Simulation summary

We ran HSE06 hybrid DFT on BaBiHZn (P3m1) (in the unit cell of SrZnBiH) and found that its calculated lowest direct band-gap energy E_dir is 1.494 eV.

When Cd4PbSe5 (Imm2) is calculated with DSH, the calculated lowest direct band-gap energy E_dir is 2.510 eV.

When GaAl4As5 (I-4m2) (+1% uniaxial strain along [110]) is calculated with HSE06 hybrid DFT, the calculated lowest direct band-gap energy E_dir is 2.115 eV, the harmonic average of the effective mass of holes over crystal directions is 0.233 mₑ, the E_strain is 0.525 meV atom⁻¹ and the axial stress under uniaxial loading (tensile positive) is 0.846 GPa.

We ran WC on S7SeSn3Ti (R3m) (-2% axial strain in the [0001] direction) and found that its calculated lowest direct band-gap energy E_dir is 0.402 eV.